First-principles data

1. RbNa<sub>2</sub>AgSO [Pmn2<sub>1</sub>, No. 31]: hybrid DFT (HSE06) m<sub>h</sub>* (harmonic average over directions) 2.050 m_e, polycrystalline shear modulus in the Voigt-Reuss-Hill approximation 10.45 GPa, Hill Young's modulus E<sub>H</sub> 27.49 GPa, maximum zone-centre vibrational frequency of the computational cell 579.1 cm-1, polycrystalline Poisson's ratio ν (Hill average) 0.315, v<sub>L</sub> (polycrystal) 3.453 km s⁻¹